| Compound | Symmetry | Case | Method | Remark | Result |
|---|---|---|---|---|---|
| Ca3ZnCoO6 | Cmcm, orthorhombic | double counting: fixed, kelvin: 600 | PBEsol+DMFT at 600 K with a fixed double counting, paramagnetic | - | paramagnet's largest lasting local moment along one axis by DMFT 1.80 μB; largest instantaneous local moment along one axis by DMFT 2.11 μB |
| V2SiO4 | Fd-3m, cubic | double counting: following, bands: r2scan, kelvin: 600 | r2SCAN+DMFT at 600 K, paramagnetic | - | paramagnet's largest lasting local moment along one axis by DMFT 2.87 μB |
| bixbyite-type Ti2O3 | - | double counting: following, bands: r2scan, kelvin: 600 | r2SCAN+DMFT at 600 K, paramagnetic | - | paramagnet's largest lasting local moment along one axis by DMFT 0.94 μB; largest instantaneous local moment along one axis by DMFT 1.31 μB |
| NiSi(BO3)2 | R-3, rhombohedral | double counting: following, bands: pbesol, kelvin: 600 | PBEsol+DMFT at 600 K, paramagnetic | - | paramagnet's largest lasting local moment along one axis by DMFT 1.90 μB; largest instantaneous local moment along one axis by DMFT 1.92 μB |
| CuAl2O4 | Imma, orthorhombic | double counting: following, bands: pbesol, kelvin: 600 | PBEsol+DMFT at 600 K with no U on the anions, paramagnetic | - | paramagnet's largest lasting local moment along one axis by DMFT 0.83 μB; largest instantaneous local moment along one axis by DMFT 0.92 μB |
| spinel Cu2GeO4 | I4_1/amd, tetragonal | double counting: following, bands: pbesol, kelvin: 600 | PBEsol+DMFT at 600 K, paramagnetic | - | paramagnet's largest lasting local moment along one axis by DMFT 0.89 μB; largest instantaneous local moment along one axis by DMFT 0.95 μB |
| lammerite (Cu3(AsO4)2) | P21/c | double counting: following, bands: r2scan, kelvin: 600 | r2SCAN+DMFT at 600 K, paramagnetic | - | paramagnet's largest lasting local moment along one axis by DMFT 0.89 μB; largest instantaneous local moment along one axis by DMFT 0.95 μB |
| Li4NiCuN2 | P-3m1, trigonal | double counting: fixed, bands: r2scan, kelvin: 600 | r2SCAN+DMFT at 600 K with a fixed double counting, paramagnetic | - | paramagnet's largest lasting local moment along one axis by DMFT 0.77 μB; largest instantaneous local moment along one axis by DMFT 1.08 μB |
| monoclinic V2O3 | - | u: 7.5, double counting: following, kelvin: 600 | r2SCAN+DMFT at 600 K with U = 7.5 eV, paramagnetic | - | paramagnet's largest lasting local moment along one axis by DMFT 1.92 μB; largest instantaneous local moment along one axis by DMFT 2.13 μB |
| CuBe2O3 | P4_2/mmc, tetragonal | double counting: following, bands: pbesol, kelvin: 600 | PBEsol+DMFT at 600 K, paramagnetic | - | paramagnet's largest lasting local moment along one axis by DMFT 0.85 μB; largest instantaneous local moment along one axis by DMFT 0.94 μB |
| Ho2CrO5 | Pnma, orthorhombic | double counting: fixed, kelvin: 600 | PBEsol+DMFT at 600 K with a fixed double counting, paramagnetic | 4f moments left out | paramagnet's largest lasting local moment along one axis by DMFT 2.00 μB; largest instantaneous local moment along one axis by DMFT 2.34 μB |
| PbNi2SnO6 | R3 | double counting: following, bands: r2scan, kelvin: 600 | r2SCAN+DMFT at 600 K, paramagnetic | - | paramagnet's largest lasting local moment along one axis by DMFT 1.87 μB; largest instantaneous local moment along one axis by DMFT 1.91 μB |